First-principles data

* interface-adjacent As vacancy in the Al2O3/In0.5Ga0.5As(001) heterostructure with a cation-terminated In0.5Ga0.5As surface, 2.0 Å into the In0.5Ga0.5As from interface 1, the upper cation-terminated (001) face of In0.5Ga0.5As against Al2O3: HSE (remark: one site in one model; a metastable level; this method missed its lab check) (+3/+2) charge transition level above the VBM of In0.5Ga0.5As 0.21 eV